MgAl2O4 spinel [#227] was studied in DFT (r2SCAN), where its spectrally integrated Raman efficiency (all bands) equals 17 ×10⁻⁹ per cm per sr.